Simulation summary

With r2SCAN+rVV10, we obtain for gaseous AlF2I a dimerisation energy (per dimer, negative if bound) of -2.11 eV. Calculations on gaseous InF2(NMe2) with RPBE//r2SCAN+rVV10 (remark: only r2SCAN+rVV10 has a lab check's verdict) yield a dimerisation energy (per dimer, negative if bound) of -1.78 eV. Calculations on gaseous GaF2I with rev-vdW-DF2//r2SCAN+rVV10 (remark: only r2SCAN+rVV10 has a lab check's verdict) yield a dimerisation energy (per dimer, negative if bound) of -1.43 eV.